First-principles data

compound & system & method & remark & Zr 3d5/2 BE (vs. E_vac of the adsorbate-free surface, one-point calibration to experiment) [eV] \\
\hline
hydroxylated m-ZrO₂(-111) at a bridging OH coverage of 4.5 nm⁻² & surface Zr atom (bonded to 6 O, and to Cl of the adsorbate; 1.6 Å below the adsorbate-free surface's top heavy atom; one of 2 alike) beside intact adsorbed HfCl4, coverage 0.75 per nm² & PBEsol ΔSCF on r²SCAN+rVV10 geometries & its lab check passed, but had no case like this; its calibration, in a metal, may not carry over; a bond of the surface opens; less sure for a transition metal in a compound & 185.90 \\